Formula	Space group	System	Theory	Remark	Result
Y3Rb2BO4N2	#166	-	r²SCAN0	-	volume 16 Å³ per atom
Hg9Sr3TeS11	#1	-	r²SCAN+rVV10	-	bulk modulus 22 GPa
Ba4RuZn intermetallic	#166	-	r2SCAN	-	net magnetic moment 0.0 μB per atom
Na2HfP2 (sodium hafnium phosphide)	#164	-	HSE06	-	calculated band gap 0.7 eV
potassium tetracyanocuprate(I) (K3Cu(CN)4)	#161	-	r²SCAN+rVV10	-	net magnetic moment 0.0 μB per atom
Ca2Nd2Mn2O9 (calcium neodymium manganese oxide)	#150	-	HSE06	-	formation energy -2.7 eV per atom
BaLu2Te4	Pnma	-	HSEsol	-	net magnetic moment 0.0 μB per atom
Sc2As	P4/nmm	-	r2SCAN	the magnetic order is undecided	largest atomic moment 0.27 μB; magnetisation 0.06 T; size of the spin polarisation at Fermi level 13 %; lead of parallel spins over the best other order 0.9 meV per magnetic atom
K3Bi2As3O12	#15	(31-2) surface	r2SCAN	-	surface energy 0.5 J/m²
La4O4Te	#139	-	r²SCAN+D4	-	bulk modulus 59 GPa
Sc6Ta2C7 (scandium tantalum carbide)	#225	-	LDA	-	bulk modulus 199 GPa
cinnabar-type mercury selenide	#152	H at an interstitial site (H_i)	the study of a defect (r²SCAN+rVV10, against HSE06's band edges)	-	defect's formation energy in mid-gap, under the growth that favours it 1.20 eV